Calculations on La3Cu4Ga4 (Immm, no. 71) with r²SCAN yield a number of 5d electrons per lanthanum atom in filled states of 2.1, a mean energy of the filled lanthanum 5d states measured from the Fermi level of -2.07 eV, a number of 4f electrons per lanthanum atom in filled states of 0.1, a mean energy of the filled lanthanum 4f states measured from the Fermi level of -1.51 eV, a number of 3d electrons per copper atom in filled states of 9.7 and a mean energy of the filled copper 3d states measured from the Fermi level of -3.12 eV.

With r²SCAN, we obtain for SrNb2O4 (Pbcm, no. 57) a number of 4d electrons per niobium atom in filled states of 3.3, a centre of gravity of the occupied Nb 4d states with respect to the top of the valence band of -3.78 eV, a number of 2p electrons per oxygen atom in filled states of 5.0 and a centre of gravity of the occupied O 2p states with respect to the top of the valence band of -5.62 eV.

With r2SCAN+U+rVV10, we obtain for FeZrI6 (P-31m) a number of 3d electrons per iron atom in filled states of 6.3, a centre of gravity of the occupied Fe 3d states with respect to the top of the valence band of -4.33 eV, a number of 4d electrons per zirconium atom in filled states of 2.7, a number of 5p electrons per iodine atom in filled states of 5.3 and a centre of gravity of the occupied I 5p states with respect to the top of the valence band of -1.82 eV.

Calculations on Ag2Au8Sn (C2/m, no. 12) with r²SCAN yield a number of 5p electrons per tin atom in filled states of 2.8 and a mean energy of the filled tin 5p states measured from the Fermi level of -4.46 eV.

With r2SCAN+rVV10, we obtain for Mg3BiSb (P3m1, no. 156) a number of 5p electrons per antimony atom in filled states of 4.9 and a centre of gravity of the occupied Sb 5p states with respect to the top of the valence band of -2.62 eV.

With r²SCAN, we obtain for La3ZnAl (Cmcm, no. 63) a number of 3p electrons per aluminum atom in filled states of 2.1 and a mean energy of the filled aluminum 3p states measured from the Fermi level of -1.39 eV.

With r²SCAN, we obtain for Eu2W3O12 (C2/c) a number of 2p electrons per oxygen atom in filled states of 4.8 and a centre of gravity of the occupied O 2p states with respect to the top of the valence band of -2.22 eV.

Calculations on LaCeCu2O2Se2 (P4mm, no. 99) with r²SCAN yield a number of 4p electrons per selenium atom in filled states of 4.8 and a centre of gravity of the occupied Se 4p states with respect to the top of the valence band of -4.59 eV.